First-principles data

compound & symmetry & theory & remark & total magnetic moment per atom [μB per atom] \\
\hline
lanthanum iron molybdenum oxide La3Fe2Mo2O12 & P1 & DFT (r2SCAN) & the magnetic order is undecided & 0.4 \\